DFT results

| Formula | Space group | Theory | Result |
|---|---|---|---|
| Ga1 Hf2 Mn3 | R-3m | HSE06 | density of states N(E) averaged over approximately EF ± 0.4 eV 0.537 states/eV per atom |
| N4 Sc1 Zr4 | I4/m | PET-MAD-S 1.6 (machine-learned potential) | heat of formation -1.87 eV/atom |